Computed values

Calculations on TlCsTeF6 (space group P3, trigonal) with r²SCAN yield a conduction-band effective mass parallel to the ab plane of 1.4 mₑ and an electron effective mass along c of 0.91 mₑ.